First-principles data

ordered CdS$_{0.6}$Se$_{0.4}$ (Immm, orthorhombic), (100) slab, 3.9 Å film
functional: DFT (LDA)
electron affinity χ: 4.3 eV

Sn$_{3}$P$_{4}$ (R$\bar{3}$m, rhombohedral)
functional: DFT-r2SCAN
unit cell dimension a: 4.100 angstrom
c: 35.08 angstrom
ρ: 4.683 g/cm3
nearest-neighbor distance averaged over all atoms: 2.375 angstrom
closest atom–atom distance: 2.153 angstrom

NbRhAu (I4mm, tetragonal), (110) slab, 4.7 Å film
functional: DFT-PBEsol
average DOS within approximately ±0.2 eV of the Fermi level: 0.853 states/eV per atom

ordered Hf$_{0.75}$Ti$_{0.25}$SSe (Pm, monoclinic), 2D sheet, 2 layers
functional: r2SCAN+rVV10
computed band gap E$_{g}$: 0.6 eV

Cd$_{4}$HgZnTe$_{6}$ (Cm, monoclinic), neutral vacant Cd site (Va$_{Cd}$) (site 4 of 4), 36-atom cell, from the pure elements
functional: DFT-HSE06
remark: doubtful: it includes the strain energy of another functional's geometry
formation enthalpy: 3.3 eV

Zr$_{2}$RuGe$_{2}$ (P4/mbm, tetragonal), neutral vacant Ge site (Va$_{Ge}$), 30-atom cell
functional: DFT-r2SCAN
mean radial displacement of the defect's first coordination shell (positive outward): -0.097 angstrom
largest host-atom relaxation distance: 0.364 angstrom

Ni$_{6}$SiS$_{2}$ (I4mm, tetragonal), (100) slab, 5.2 Å film
functional: r2SCAN+rVV10
computed band gap E$_{g}$: 0.0 eV

Hf4ZrC5 (I4/m), (100) surface, 14.6 Å film
functional: DFT-HSE06
E$_{vac}$ − E$_{F}$: 3.9 eV

Sc$_{6}$P$_{3}$As$_{2}$Sb (P$\bar{1}$, triclinic), substitutional Sr impurity at the Sc site (Sr$_{Sc}$) (next to 2 As, 3 P and 1 Sb), 1 in 18
functional: DFT-HSE06
substitution energy E$_{sub}$: 1.9 eV

CaNiO3 (R-3c), (11-20) surface, 5.3 Å film
functional: DFT-PBEsol
E$_{vac}$ − E$_{F}$: 5.6 eV

InGeTe$_{3}$ (P$\bar{3}$1m, trigonal)
functional: HSE06+D3(BJ)
electron band mass: 0.31 m_0

AuAl (P$\bar{6}$m2, hexagonal), substitutional Sn impurity at the Al site (Sn$_{Al}$), 1 in 12
functional: N12
remark: doubtful
substitution energy E$_{sub}$: 0.6 eV

Mg$_{2}$NiBr$_{6}$ (C2/m, monoclinic)
functional: PET-OMat-S+D3(BJ) (machine-learned potential)
shear modulus (VRH average): 14.57 GPa
Hill Young's modulus E$_{H}$: 36.75 GPa
polycrystalline Poisson's ratio ν (Hill average): 0.262

MnCu2Al Heusler alloy (Fm-3m), Si substituting for Al, 25% Si
functional: DFT (LDA)
total spin moment m$_{s}$ of the cell: 13.17 Bohr magnetons
largest single-site spin moment (m$_{max}$): 3.042 Bohr magnetons

Nb$_{2}$Ru (P$\bar{3}$m1, trigonal), (10$\bar{1}$0) slab, 15.6 Å film
functional: AM05
remark: doubtful: it includes the strain energy of another functional's geometry
E$_{surf}$: 2.9 J/m2

SiC (carborundum) (P3m1, trigonal), substitutional S impurity at the C site (S$_{C}$) (site 2 of 5), 1 in 20
functional: DFT (LDA)
remark: doubtful: the cell, or its vacuum, may be too small for this result
computed E$_{gap}$ (HOMO-LUMO): 0.151 eV

PtCuAg4 (C2/m)
functional: DFT-PBEsol
computed band gap E$_{g}$: 0.0 eV

LaSc$_{2}$Ga$_{4}$ (Immm, orthorhombic), (100) slab, 10.2 Å film
functional: vdW-DF2
E$_{vac}$ − E$_{F}$: 4.0 eV

Ta$_{3}$Pd$_{2}$ (I4/mmm, tetragonal)
functional: r2SCAN+SOC
average DOS within approximately ±0.4 eV of the Fermi level: 0.701 states/eV per atom

ordered LiIn$_{0.5}$Ga$_{0.5}$Se$_{2}$ (I$\bar{4}$, tetragonal), substitutional Pb impurity at the Ga site (Pb$_{Ga}$), 1 in 5
functional: BEEF-vdW
total spin moment m$_{s}$ of the cell: 0.999 Bohr magnetons
largest single-site spin moment (m$_{max}$): 0.125 Bohr magnetons

ordered Sn$_{0.5}$Ge$_{0.5}$Se$_{0.5}$Te$_{0.5}$ (Pm, monoclinic), neutral vacant Ge site (Va$_{Ge}$), 32-atom cell, from the pure elements
functional: DFT-HSE06
remark: doubtful: it includes the strain energy of another functional's geometry
formation enthalpy: 0.4 eV

SiSn (Pmna), (100) surface, 6.3 Å film, hydrogen-capped
functional: SevenNet-l3i5 (machine-learned potential)
surface energy referenced to the bulk and molecular H$_{2}$: 0.434 J/m2

ordered Rb$_{1.5}$Na$_{0.5}$WO$_{4}$ (P$\bar{3}$m1, trigonal), substitutional S impurity at the O site (S$_{O}$) (2-fold site), 1 in 24
functional: DFT-HSE06
computed largest gap near E$_{F}$: 5.336 eV
computed E$_{gap}$ (HOMO-LUMO): 5.336 eV

Pd$_{5}$Au (Cmmm, orthorhombic), (100) slab, 7.8 Å film
functional: DFT-r2SCAN
E$_{vac}$ − E$_{F}$: 5.2 eV